Relaxed structures from a DFT study of As on Si's site next to Sc on Si's site in SiC (P63mc)

They can include metastable forms and reference structures, such as a clean host or a free molecule. Learned potentials proposed many of the starting structures, and made any amorphous part.

A periodic cell (AsC200ScSi198, charge +1, net moment 1 μB), relaxed in HSE06:
400
Lattice="15.3638 0 0 -7.6819 13.3055 0 0 0 20.1123" pbc="T T T"
Si 13.824 2.659 0.018
C 3.072 0 1.886
C 6.144 0 1.884
C 1.549 2.667 1.868
C 4.611 2.664 1.88
C 7.674 2.664 1.878
C 10.726 2.67 1.857
C 0.011 5.331 1.868
C 3.075 5.324 1.882
C 6.145 5.324 1.883
C 9.214 5.324 1.882
C 12.277 5.333 1.868
C -1.537 7.984 1.886
C 1.539 7.984 1.88
C 4.61 7.983 1.883
C 7.681 7.983 1.883
C 10.751 7.986 1.881
C -3.074 10.644 1.885
C -0.001 10.644 1.884
C 3.071 10.637 1.878
C 6.145 10.64 1.882
C 9.218 10.64 1.881
C 1.533 13.304 1.883
C 4.602 13.277 1.857
C 7.684 13.289 1.868
C 13.82 2.657 1.958
Si 12.228 1.738 2.434
Si 0.051 1.742 2.503
Si 3.082 1.774 2.51
Si 6.143 1.775 2.509
Si 9.2 1.773 2.5
Si 1.539 4.437 2.502
Si 4.611 4.437 2.51
Si 7.679 4.437 2.509
Si 10.75 4.442 2.501
Si -1.539 4.496 2.503
Si -3.08 7.105 2.513
Si 0.005 7.105 2.51
Si 3.074 7.098 2.51
Si 6.146 7.097 2.511
Si 9.217 7.099 2.51
Si -4.61 9.757 2.512
Si -1.538 9.758 2.512
Si 1.535 9.755 2.509
Si 4.609 9.754 2.51
Si 7.683 9.755 2.51
Si -6.142 12.409 2.513
Si -3.073 12.417 2.512
Si -0.005 12.416 2.511
Si 3.062 12.404 2.5
Si 6.148 12.412 2.501
C 11.958 1.582 4.288
C 0.186 1.674 4.341
C -1.531 4.647 4.341
C 3.118 1.775 4.406
C 6.149 1.773 4.403
C 9.175 1.767 4.397
C 1.542 4.439 4.401
C 4.615 4.438 4.405
C 7.682 4.439 4.405
C 10.759 4.439 4.401
C -3.092 7.131 4.406
C 0.022 7.135 4.406
C 3.078 7.1 4.405
C 6.147 7.098 4.405
C 9.217 7.1 4.405
C -4.608 9.759 4.404
C -1.536 9.762 4.405
C 1.537 9.762 4.403
C 4.612 9.756 4.405
C 7.684 9.755 4.405
C -6.126 12.385 4.406
C -3.069 12.417 4.405
C -0.006 12.416 4.404
C 3.044 12.385 4.397
C 6.151 12.421 4.401
Sc 13.753 2.618 4.825
Si 6.144 0 5.026
Si 1.577 2.651 4.99
Si 4.627 2.666 5.027
Si 7.66 2.671 5.031
Si 10.669 2.685 5.047
Si 3.08 5.327 5.022
Si 6.147 5.328 5.026
Si 9.214 5.332 5.027
Si -3.074 5.366 5.022
Si 0.011 5.363 4.99
Si -4.617 7.998 5.029
Si -1.537 7.993 5.021
Si 1.549 7.997 5.027
Si 4.614 7.982 5.026
Si 7.681 7.983 5.027
Si -6.137 10.631 5.029
Si -3.073 10.645 5.025
Si -0.001 10.644 5.026
Si 3.07 10.621 5.031
Si 6.151 10.637 5.027
Si 4.586 13.22 5.047
Si -7.645 13.283 5.022
Si -4.602 13.301 5.021
Si 1.522 13.298 5.027
C 3.078 0 6.911
C 6.147 0.001 6.913
C 9.218 0 6.912
C 1.568 2.646 6.9
C 4.615 2.662 6.915
C 7.68 2.664 6.916
C 10.749 2.662 6.919
C -3.075 5.328 6.916
C 3.075 5.324 6.914
C 6.147 5.324 6.914
C 9.218 5.324 6.914
C 0.002 5.358 6.9
C -4.611 7.987 6.916
C -1.535 7.988 6.911
C 1.54 7.989 6.915
C 4.611 7.984 6.914
C 7.683 7.984 6.914
C -6.144 10.641 6.916
C -3.071 10.646 6.912
C 0.001 10.646 6.913
C 3.074 10.643 6.916
C 6.147 10.644 6.914
C -7.678 13.301 6.916
C 4.607 13.301 6.919
C 13.795 2.643 7.007
Si 1.543 0.861 7.549
Si 4.613 0.886 7.544
Si 7.68 0.888 7.544
Si 10.749 0.884 7.548
As -0.008 3.544 7.544
Si 6.148 3.552 7.549
Si -1.556 6.229 7.549
Si 4.615 6.213 7.545
Si 7.682 6.212 7.545
Si 10.751 6.216 7.547
Si -3.075 8.874 7.543
Si 0.001 8.875 7.544
Si 3.077 8.871 7.549
Si 6.148 8.869 7.545
Si 9.218 8.87 7.548
Si -4.607 11.528 7.543
Si -1.536 11.532 7.543
Si 1.536 11.53 7.544
Si 7.685 11.525 7.547
Si 13.83 0.868 7.565
Si 3.099 3.558 7.551
Si 9.21 3.555 7.552
Si 12.275 3.56 7.565
Si 1.558 6.228 7.551
Si 4.61 11.521 7.552
C 1.536 0.887 9.437
C 4.61 0.888 9.435
C 7.682 0.888 9.435
C 10.756 0.888 9.437
C 6.146 3.55 9.437
C 9.215 3.55 9.439
C 3.076 3.55 9.437
C -1.537 6.209 9.437
C 1.539 6.212 9.437
C 4.61 6.21 9.436
C 7.682 6.21 9.435
C 10.753 6.212 9.437
C -3.073 8.871 9.435
C 0 8.871 9.435
C 3.074 8.871 9.437
C 6.146 8.87 9.435
C 9.218 8.871 9.437
C -4.609 11.532 9.435
C -1.536 11.532 9.434
C 1.537 11.532 9.435
C 4.609 11.529 9.439
C 7.683 11.529 9.437
C 13.828 0.872 9.452
C 0.01 3.554 9.48
C 12.278 3.557 9.452
Si 6.147 -0.001 10.058
Si 9.217 0 10.059
Si 13.805 2.649 10.068
Si 1.56 2.65 10.077
Si 4.615 2.659 10.061
Si 7.681 2.661 10.06
Si 10.747 2.662 10.067
Si 0.002 5.349 10.077
Si 3.077 5.325 10.063
Si 6.147 5.324 10.059
Si 9.217 5.325 10.061
Si 12.284 5.328 10.069
Si -4.61 7.986 10.06
Si -1.537 7.989 10.06
Si 1.537 7.99 10.061
Si 4.611 7.984 10.059
Si 7.682 7.984 10.059
Si -6.144 10.643 10.06
Si -3.072 10.645 10.058
Si 0 10.646 10.058
Si 3.071 10.644 10.06
Si 6.147 10.642 10.061
Si -4.605 13.302 10.06
Si 4.605 13.299 10.067
Si 7.683 13.298 10.069
C 0.002 -0.001 11.949
C 3.073 0 11.944
C 6.145 0 11.942
C 9.218 0 11.943
C 12.289 -0.001 11.948
C -1.536 2.662 11.946
C 1.537 2.661 11.95
C 4.609 2.661 11.944
C 7.681 2.661 11.944
C 10.752 2.66 11.948
C -3.073 5.325 11.949
C 0 5.324 11.95
C 3.073 5.323 11.944
C 6.145 5.323 11.943
C 9.218 5.323 11.944
C -4.609 7.984 11.943
C -1.537 7.984 11.944
C 1.536 7.984 11.944
C 4.609 7.983 11.943
C 7.682 7.984 11.943
C -6.145 10.645 11.943
C -3.073 10.645 11.942
C 0 10.645 11.942
C 3.072 10.645 11.944
C 6.146 10.644 11.944
Si 0 1.771 12.577
Si 3.076 1.772 12.578
Si 6.146 1.773 12.573
Si 9.216 1.773 12.575
Si 12.288 1.773 12.577
Si -1.539 4.437 12.577
Si 1.539 4.437 12.578
Si 4.611 4.435 12.573
Si 7.681 4.435 12.572
Si 10.753 4.436 12.575
Si -3.074 7.099 12.576
Si -0.001 7.101 12.578
Si 3.073 7.098 12.573
Si 6.146 7.097 12.572
Si 9.218 7.098 12.572
Si -4.609 9.758 12.573
Si -1.537 9.759 12.573
Si 1.535 9.759 12.573
Si 4.609 9.757 12.572
Si 7.683 9.757 12.572
Si -6.144 12.417 12.576
Si -3.072 12.418 12.573
Si -0.001 12.418 12.572
Si 3.07 12.418 12.575
Si 6.145 12.417 12.575
C -0.001 1.774 14.465
C 3.072 1.774 14.466
C 6.144 1.773 14.462
C 9.217 1.774 14.465
C 12.291 1.774 14.465
C -1.537 4.435 14.465
C 1.536 4.435 14.465
C 4.609 4.435 14.462
C 7.681 4.435 14.462
C 10.754 4.436 14.464
C -3.073 7.097 14.465
C -0.001 7.096 14.466
C 3.072 7.097 14.462
C 6.145 7.096 14.462
C 9.218 7.097 14.462
C -4.609 9.758 14.462
C -1.537 9.758 14.463
C 1.535 9.757 14.462
C 4.608 9.757 14.462
C 7.682 9.757 14.462
C -6.146 12.418 14.465
C -3.073 12.418 14.463
C -0.001 12.418 14.462
C 3.071 12.418 14.465
C 6.145 12.418 14.464
Si -0.001 -0.001 15.086
Si 3.073 -0.001 15.086
Si 6.145 0 15.084
Si 9.216 -0.001 15.084
Si 12.291 -0.001 15.085
Si -1.537 2.661 15.086
Si 1.535 2.661 15.087
Si 4.609 2.661 15.084
Si 7.68 2.661 15.083
Si 10.753 2.662 15.085
Si -3.074 5.323 15.086
Si -0.001 5.322 15.087
Si 3.073 5.323 15.084
Si 6.145 5.323 15.083
Si 9.216 5.323 15.082
Si -4.61 7.984 15.084
Si -1.538 7.985 15.086
Si 1.536 7.984 15.084
Si 4.609 7.983 15.083
Si 7.681 7.983 15.083
Si -6.145 10.644 15.084
Si -3.073 10.644 15.084
Si -0.001 10.644 15.084
Si 3.071 10.644 15.083
Si 6.145 10.643 15.082
C 3.072 0 16.97
C 6.144 0 16.969
C 9.216 -0.001 16.968
C 12.291 0 16.971
C 15.362 0 16.972
C 1.534 2.662 16.973
C 4.608 2.661 16.968
C 7.679 2.661 16.967
C 10.754 2.662 16.971
C 13.826 2.661 16.972
C -0.001 5.321 16.973
C 3.073 5.323 16.967
C 6.144 5.323 16.968
C 9.216 5.324 16.966
C 12.29 5.321 16.972
C -4.61 7.984 16.968
C -1.537 7.984 16.97
C 1.535 7.983 16.968
C 4.608 7.983 16.968
C 7.681 7.983 16.968
C -6.146 10.644 16.968
C -3.074 10.644 16.97
C -0.001 10.644 16.969
C 3.071 10.643 16.967
C 6.145 10.642 16.966
Si 1.537 0.886 17.597
Si 4.608 0.887 17.597
Si 7.68 0.887 17.596
Si 10.751 0.886 17.592
Si 13.827 0.889 17.599
Si -0.004 3.546 17.603
Si 3.073 3.549 17.594
Si 6.144 3.549 17.595
Si 12.292 3.547 17.599
Si 9.214 3.55 17.59
Si -1.538 6.211 17.597
Si 1.537 6.21 17.594
Si 4.609 6.21 17.596
Si 7.68 6.21 17.595
Si 10.751 6.211 17.594
Si -3.074 8.871 17.598
Si -0.001 8.87 17.597
Si 3.072 8.869 17.595
Si 6.145 8.869 17.595
Si 9.217 8.87 17.596
Si -4.61 11.531 17.598
Si -1.538 11.531 17.598
Si 1.535 11.53 17.596
Si 4.608 11.527 17.59
Si 7.681 11.529 17.594
C 1.536 0.886 19.488
C 4.608 0.887 19.489
C 7.68 0.887 19.488
C 10.751 0.886 19.484
C 13.826 0.889 19.497
C -0.006 3.545 19.502
C 6.143 3.55 19.486
C 12.291 3.547 19.497
C 3.074 3.551 19.484
C 9.21 3.552 19.48
C -1.538 6.21 19.488
C 1.539 6.21 19.484
C 4.609 6.21 19.487
C 7.679 6.21 19.487
C 10.749 6.211 19.483
C -3.074 8.87 19.49
C -0.001 8.87 19.489
C 3.073 8.868 19.486
C 6.145 8.868 19.487
C 9.216 8.87 19.487
C -4.61 11.531 19.49
C -1.537 11.531 19.49
C 1.535 11.53 19.488
C 4.608 11.523 19.48
C 7.681 11.527 19.483
Si 3.072 -0.001 20.11
Si 6.143 0 20.109
Si 1.542 2.662 20.101
Si 4.609 2.662 20.106
Si 7.676 2.663 20.103
Si 10.742 2.665 20.087
Si 0.003 5.327 20.101
Si 3.074 5.323 20.106
Si 6.144 5.323 20.107
Si 9.214 5.325 20.105
Si 12.284 5.328 20.101
Si -1.538 7.984 20.11
Si 1.537 7.983 20.106
Si 4.609 7.982 20.107
Si 7.681 7.983 20.108
Si 10.752 7.985 20.107
Si -3.074 10.644 20.11
Si -0.002 10.643 20.109
Si 3.071 10.64 20.103
Si 6.146 10.64 20.105
Si 9.218 10.642 20.107
Si 1.533 13.304 20.105
Si 4.606 13.293 20.087
Si 7.684 13.297 20.101

A periodic cell (AsC200ScSi198), relaxed in HSE06:
400
Lattice="15.3638 0 0 -7.6819 13.3055 0 0 0 20.1123" pbc="T T T"
Si 3.072 0 -0.001
Si 6.145 0.001 -0.001
Si 9.218 0.001 0
Si 13.826 2.66 0.028
Si -1.537 7.983 -0.001
Si -3.074 10.644 -0.001
Si 0 10.645 -0.001
C 3.073 -0.001 1.887
C 6.145 0.001 1.885
C 9.217 0 1.886
C 1.552 2.667 1.864
C 4.613 2.663 1.88
C 7.677 2.663 1.88
C 10.736 2.668 1.862
C 13.825 2.66 1.94
C 0.013 5.334 1.864
C 3.076 5.324 1.882
C 6.145 5.323 1.883
C 9.215 5.324 1.882
C 12.276 5.334 1.864
C -1.537 7.984 1.887
C 1.54 7.986 1.88
C 4.61 7.983 1.883
C 7.681 7.983 1.883
C 10.75 7.986 1.881
C -3.074 10.644 1.885
C 0 10.644 1.885
C 3.072 10.64 1.88
C 6.145 10.641 1.882
C 9.218 10.64 1.881
C 4.605 13.286 1.862
C 7.684 13.288 1.864
Si 0.044 1.746 2.5
Si 12.238 1.744 2.499
Si 3.081 1.776 2.511
Si 6.146 1.776 2.512
Si 9.21 1.777 2.514
Si 1.537 4.436 2.5
Si 4.611 4.436 2.511
Si 7.681 4.436 2.511
Si 10.753 4.435 2.505
Si -1.539 4.488 2.5
Si -3.08 7.101 2.514
Si 0.005 7.103 2.511
Si 3.074 7.098 2.511
Si 6.145 7.097 2.512
Si 9.217 7.097 2.512
Si -4.611 9.756 2.512
Si -1.537 9.758 2.513
Si 1.538 9.757 2.512
Si 4.609 9.757 2.511
Si 7.681 9.756 2.512
Si -6.145 12.411 2.514
Si -3.072 12.418 2.513
Si 0 12.419 2.514
Si 3.07 12.411 2.514
Si 6.144 12.418 2.505
C 12.071 1.648 4.319
C 0.205 1.654 4.325
C -1.539 4.673 4.325
C 3.121 1.775 4.407
C 6.145 1.774 4.404
C 9.169 1.775 4.406
C 1.537 4.436 4.4
C 4.612 4.438 4.405
C 7.678 4.437 4.405
C 10.755 4.435 4.401
C -3.098 7.136 4.407
C 0.024 7.139 4.407
C 3.076 7.098 4.405
C 6.145 7.097 4.405
C 9.215 7.098 4.405
C -4.609 9.758 4.405
C -1.537 9.763 4.405
C 1.535 9.758 4.404
C 4.609 9.754 4.405
C 7.681 9.754 4.405
C -6.124 12.378 4.407
C -3.069 12.416 4.405
C -0.005 12.416 4.406
C 3.049 12.376 4.406
C 6.145 12.419 4.401
Sc 13.812 2.652 4.883
Si 6.146 0 5.024
Si 1.575 2.641 4.983
Si 10.714 2.644 5.011
Si 4.628 2.663 5.025
Si 7.665 2.663 5.027
Si 3.075 5.324 5.02
Si 6.147 5.326 5.025
Si 9.219 5.322 5.022
Si -3.08 5.364 5.011
Si 0.002 5.366 4.983
Si -1.539 7.991 5.019
Si 1.547 7.999 5.025
Si 4.612 7.983 5.025
Si 7.68 7.983 5.025
Si 10.744 7.997 5.027
Si -3.074 10.644 5.024
Si 0 10.645 5.024
Si 3.065 10.629 5.027
Si 6.145 10.645 5.022
Si 9.225 10.629 5.027
Si -7.65 13.279 5.011
Si -4.604 13.3 5.019
Si 1.531 13.303 5.021
Si 4.573 13.279 5.01
C 3.077 -0.001 6.911
C 6.146 0.001 6.913
C 9.218 0 6.912
C 1.568 2.645 6.9
C 4.615 2.662 6.915
C 7.679 2.663 6.916
C 10.751 2.66 6.911
C -3.075 5.327 6.913
C 3.073 5.323 6.914
C 6.146 5.323 6.914
C 9.218 5.322 6.913
C 0.002 5.358 6.9
C -1.535 7.988 6.911
C 1.539 7.989 6.915
C 4.609 7.984 6.914
C 7.681 7.983 6.914
C 10.751 7.986 6.916
C -3.072 10.645 6.912
C 0.001 10.645 6.913
C 3.072 10.641 6.916
C 6.145 10.644 6.913
C 9.219 10.64 6.916
C -7.68 13.302 6.913
C 4.606 13.304 6.911
C 13.802 2.647 7.054
Si 1.54 0.86 7.546
Si 4.613 0.886 7.542
Si 7.683 0.888 7.541
Si 10.755 0.887 7.541
Si 9.217 3.548 7.541
Si 3.099 3.556 7.548
Si 6.15 3.551 7.546
Si -1.558 6.226 7.546
Si 1.556 6.229 7.548
Si 4.614 6.213 7.543
Si 7.683 6.21 7.541
Si 10.751 6.213 7.543
Si -3.076 8.873 7.541
Si 0 8.875 7.542
Si 3.077 8.874 7.546
Si 6.146 8.871 7.541
Si 9.216 8.87 7.546
Si -4.609 11.528 7.541
Si -1.536 11.532 7.54
Si 1.537 11.533 7.541
Si 4.608 11.531 7.541
Si 7.683 11.527 7.543
Si 13.824 0.865 7.565
As -0.004 3.546 7.557
Si 12.27 3.557 7.565
C 1.535 0.887 9.438
C 4.609 0.887 9.435
C 7.682 0.888 9.434
C 10.756 0.888 9.437
C 3.076 3.55 9.437
C 6.146 3.55 9.437
C 9.215 3.549 9.436
C -1.538 6.209 9.438
C 1.539 6.212 9.437
C 4.61 6.21 9.435
C 7.681 6.21 9.435
C 10.753 6.212 9.437
C -3.073 8.871 9.434
C 0 8.871 9.435
C 3.074 8.871 9.437
C 6.146 8.87 9.435
C 9.217 8.87 9.437
C -4.609 11.531 9.434
C -1.537 11.532 9.433
C 1.536 11.532 9.434
C 4.608 11.529 9.436
C 7.683 11.529 9.436
C 13.828 0.869 9.457
C 0.015 3.557 9.491
C 12.275 3.558 9.457
Si 6.147 0 10.056
Si 9.219 0.001 10.056
Si 13.804 2.648 10.065
Si 1.561 2.65 10.079
Si 4.615 2.659 10.059
Si 7.682 2.661 10.057
Si 10.746 2.661 10.065
Si 3.077 5.325 10.062
Si 6.147 5.323 10.057
Si 9.217 5.323 10.057
Si 12.283 5.327 10.068
Si 0.003 5.35 10.079
Si -4.611 7.985 10.057
Si -1.538 7.988 10.058
Si 1.538 7.99 10.059
Si 4.611 7.985 10.057
Si 7.681 7.983 10.057
Si -6.145 10.643 10.057
Si -3.072 10.645 10.056
Si 0 10.647 10.056
Si 3.072 10.645 10.057
Si 6.145 10.643 10.057
Si -4.606 13.303 10.058
Si 4.604 13.298 10.065
Si 7.682 13.297 10.068
C 3.073 0 11.944
C 6.145 0 11.941
C 9.217 0 11.943
C -1.536 2.662 11.946
C 4.609 2.661 11.943
C 7.682 2.661 11.943
C 10.752 2.66 11.949
C 3.073 5.323 11.944
C 6.145 5.323 11.942
C 9.218 5.323 11.942
C -4.609 7.984 11.943
C -1.537 7.984 11.944
C 1.536 7.984 11.943
C 4.609 7.984 11.942
C 7.682 7.984 11.942
C -6.145 10.645 11.943
C -3.073 10.645 11.941
C 0 10.645 11.941
C 3.072 10.645 11.943
C 6.145 10.645 11.942
C 4.606 13.304 11.949
C 1.539 2.66 11.953
C -3.073 5.326 11.95
C 0 5.325 11.953
C -7.679 13.304 11.95
Si -0.001 1.771 12.577
Si 3.077 1.771 12.578
Si 6.147 1.773 12.572
Si 9.216 1.773 12.575
Si 12.288 1.773 12.576
Si -1.54 4.437 12.577
Si 1.539 4.437 12.578
Si 4.611 4.435 12.572
Si 7.682 4.435 12.571
Si 10.753 4.436 12.575
Si -3.074 7.099 12.576
Si -0.001 7.102 12.578
Si 3.073 7.098 12.572
Si 6.146 7.097 12.571
Si 9.218 7.097 12.571
Si -4.609 9.758 12.572
Si -1.537 9.759 12.572
Si 1.536 9.759 12.572
Si 4.609 9.758 12.571
Si 7.682 9.757 12.571
Si -6.144 12.417 12.576
Si -3.072 12.418 12.572
Si 0 12.419 12.571
Si 3.07 12.418 12.575
Si 6.145 12.417 12.575
C 0 1.774 14.465
C 3.073 1.774 14.466
C 6.145 1.773 14.462
C 9.217 1.774 14.465
C 12.291 1.774 14.465
C -1.537 4.435 14.465
C 1.536 4.436 14.465
C 4.609 4.435 14.462
C 7.681 4.435 14.461
C 10.754 4.436 14.464
C -3.073 7.097 14.465
C -0.001 7.097 14.466
C 3.072 7.097 14.462
C 6.145 7.097 14.461
C 9.218 7.097 14.461
C -4.609 9.758 14.462
C -1.537 9.758 14.462
C 1.535 9.758 14.462
C 4.608 9.758 14.461
C 7.682 9.758 14.461
C -6.145 12.418 14.465
C -3.073 12.418 14.462
C -0.001 12.418 14.462
C 3.072 12.419 14.465
C 6.145 12.418 14.464
Si -0.001 -0.001 15.087
Si 3.073 -0.001 15.086
Si 6.145 0 15.085
Si 9.217 0 15.086
Si 12.291 0 15.086
Si -1.537 2.661 15.088
Si 1.536 2.661 15.088
Si 4.61 2.661 15.085
Si 7.681 2.661 15.084
Si 10.754 2.662 15.086
Si -3.074 5.323 15.087
Si -0.001 5.322 15.088
Si 3.074 5.323 15.084
Si 6.146 5.323 15.083
Si 9.217 5.323 15.083
Si -4.61 7.985 15.084
Si -1.537 7.985 15.086
Si 1.536 7.985 15.085
Si 4.609 7.984 15.083
Si 7.682 7.984 15.083
Si -6.145 10.644 15.084
Si -3.073 10.645 15.085
Si -0.001 10.645 15.085
Si 3.072 10.644 15.084
Si 6.145 10.643 15.083
C -0.001 0 16.971
C 3.073 0 16.97
C 6.145 0 16.97
C 9.217 0 16.969
C 12.291 0 16.971
C -1.537 2.661 16.971
C 1.535 2.662 16.971
C 4.61 2.661 16.968
C 7.68 2.661 16.967
C 10.755 2.662 16.971
C -3.074 5.322 16.971
C 0 5.322 16.971
C 3.074 5.323 16.966
C 6.145 5.323 16.967
C 9.216 5.323 16.965
C -4.61 7.985 16.968
C -1.537 7.985 16.97
C 1.536 7.984 16.968
C 4.609 7.983 16.967
C 7.681 7.983 16.967
C -6.145 10.644 16.968
C -3.073 10.645 16.97
C -0.001 10.645 16.97
C 3.071 10.644 16.967
C 6.145 10.643 16.965
Si 1.537 0.886 17.598
Si 4.609 0.887 17.599
Si 7.681 0.887 17.599
Si 10.753 0.887 17.598
Si 13.827 0.889 17.603
Si -0.003 3.547 17.603
Si 3.074 3.55 17.595
Si 6.145 3.549 17.597
Si 9.216 3.55 17.594
Si 12.292 3.547 17.603
Si -1.537 6.211 17.598
Si 1.538 6.21 17.595
Si 4.61 6.21 17.597
Si 7.681 6.21 17.597
Si 10.752 6.21 17.595
Si -3.074 8.871 17.599
Si 0 8.871 17.599
Si 3.073 8.87 17.597
Si 6.145 8.87 17.597
Si 9.217 8.87 17.597
Si -4.61 11.531 17.599
Si -1.537 11.532 17.599
Si 1.536 11.532 17.599
Si 4.609 11.529 17.594
Si 7.681 11.529 17.595
C 1.537 0.886 19.486
C 4.609 0.887 19.49
C 7.681 0.887 19.49
C 10.753 0.886 19.486
C 13.827 0.889 19.495
C -0.003 3.547 19.496
C 6.145 3.55 19.486
C 12.292 3.547 19.495
C 3.076 3.551 19.482
C 9.213 3.551 19.481
C -1.537 6.211 19.486
C 1.54 6.212 19.482
C 4.61 6.21 19.487
C 7.68 6.21 19.487
C 10.749 6.212 19.482
C -3.074 8.87 19.49
C 0 8.87 19.49
C 3.073 8.87 19.486
C 6.145 8.869 19.487
C 9.217 8.87 19.486
C -4.61 11.531 19.49
C -1.537 11.532 19.491
C 1.536 11.531 19.49
C 4.609 11.526 19.481
C 7.681 11.526 19.482
Si 1.542 2.664 20.102
Si 4.61 2.663 20.108
Si 7.68 2.663 20.108
Si 10.747 2.664 20.102
Si 0.005 5.327 20.102
Si 3.075 5.324 20.107
Si 6.145 5.323 20.109
Si 9.216 5.323 20.108
Si 12.284 5.326 20.103
Si 1.538 7.984 20.108
Si 4.609 7.983 20.109
Si 7.681 7.983 20.109
Si 10.752 7.984 20.109
Si 3.073 10.643 20.108
Si 6.145 10.642 20.108
Si 9.217 10.643 20.109
Si 4.607 13.298 20.102
Si 7.682 13.298 20.103
